When Sn on In's site with added F near the interface of amorphous HfO2 on amorphous In2O3 (0.3 Å into the amorphous In2O3 from interface 1) is calculated with HISS (remark: one site in one model; includes a wider rearrangement of the stack; not checked against measurements), the binding energy (positive if bound) relative to a free F atom (Fermi level at the VBM of amorphous In2O3) is 4.09 eV and the binding energy (positive if bound) relative to a free F atom (Fermi level at mid-gap of amorphous In2O3) is 2.61 eV. When a Si dangling bond (backed by two Si and one Ge, a centre of the Pb family) with added F near the interface of SiO₂/Si₀.₇₅Ge₀.₂₅(001) strained to Si (0.9 Å into the Si0.75Ge0.25 from interface 1) is calculated with HSE (remark: one site in one model; the site was built around H, so may be tight; a lower structure may be missing; not checked against measurements), the binding energy (positive if bound) relative to a free F atom (charge 0 before and after) is 5.62 eV, the binding energy (positive if bound) relative to a free F atom (Fermi level at the VBM of Si0.75Ge0.25) is 5.62 eV, the binding energy (positive if bound) relative to a free F atom (Fermi level at mid-gap of Si0.75Ge0.25) is 5.62 eV and the binding energy (positive if bound) relative to a free F atom (Fermi level at the CBM of Si0.75Ge0.25) is 5.27 eV. We ran HISS on a Si dangling bond (backed by three O) with added F near the interface of SiO2 on Si(001) (model 2) (2.6 Å into the amorphous SiO2 from interface 1) (remark: one site in one model; its depth differs with its charge; the site was built around H, so may be tight; a lower structure may be missing; not checked against measurements) and found that its binding energy (positive if bound) relative to a free F atom (Fermi level at the VBM of Si) is 7.07 eV. We ran r²SCAN on a near-interface V_O–F complex for Al-doped HfO₂/SiO₂ on Si(001) (0.5 Å into the amorphous SiO2 from interface 2, the first interface of SiO2 with HfO2) (remark: one site in one model; not checked against measurements) and found that its binding energy (positive if bound) relative to a free F atom (charge 0 before and after) is 3.69 eV. When an N dangling bond plus added F (two Si back-bonds) near the Si₃N₄/GaN polar-face interfaces (5.4 Å into the amorphous Si3N4 from interface 1, the Ga face, (0001), of GaN against Si3N4) is calculated with r²SCAN (remark: one site in one model; the site was built around H, so may be tight; a lower structure may be missing; the passivant doesn't stay bonded at the defect; the defect moves or rebonds away from this site; not checked against measurements), the binding energy (positive if bound) relative to a free F atom (charge -1 before and after) is 3.46 eV, the binding energy (positive if bound) relative to a free F atom (Fermi level at the VBM of GaN) is 1.30 eV, the binding energy (positive if bound) relative to a free F atom (Fermi level at mid-gap of GaN) is 3.29 eV and the binding energy (positive if bound) relative to a free F atom (Fermi level at the CBM of GaN) is 3.65 eV. We ran r²SCAN on an O vacancy with added F near the interface of monoclinic HfO2(001) on amorphous SiO2 (0.7 Å into the monoclinic HfO2 from interface 1) (remark: one site in one model; its rebonding leaves an atom further out short of a bond; not checked against measurements) and found that its binding energy (positive if bound) relative to a free F atom (charge 0 before and after) is 6.72 eV and its binding energy (positive if bound) relative to a free F atom (Fermi level at the CBM of monoclinic HfO2) is 7.46 eV. When C on O's site with added F near the interface of amorphous SiO2 on amorphous InGaZnO4 (1.7 Å into the amorphous InGaZnO4 from interface 1) is calculated with HISS (remark: one site in one model; includes a wider rearrangement of the stack; an unsure charge correction; not checked against measurements), the binding energy (positive if bound) relative to a free F atom (charge +5 before and after) is 5.48 eV. We ran HSE on the F-decorated V_O near the interface between amorphous Al₂O₃ and the (2̄01) face of β-Ga₂O₃ (1.4 Å into the amorphous Al2O3 from interface 1) (remark: one site in one model; not checked against measurements) and found that its binding energy (positive if bound) relative to a free F atom (charge +1 before and after) is 7.47 eV and its binding energy (positive if bound) relative to a free F atom (Fermi level at the CBM of β-Ga2O3) is 6.78 eV.